Computed values

rev-vdW-DF2 predicts that an adsorbed W monomer on graphene (unreacted with the surface) (remark: the same calculation in r2SCAN+rVV10 missed its lab check) has a single-atom adsorption strength relative to the gas-phase atom (higher = more strongly bound) of 0.70 eV.

HSE06+D3(BJ)//r2SCAN+rVV10 gives an isolated W adatom on H-terminated Si(100)-(2×1) (one H per dimer atom) (including any reaction with the surface) (remark: the same calculation in r2SCAN+rVV10 missed its lab check; an atom lies within the surface; it reacts with the surface, and a lower structure may well be missing) a single-atom adsorption strength relative to the gas-phase atom (higher = more strongly bound) of 4.90 eV.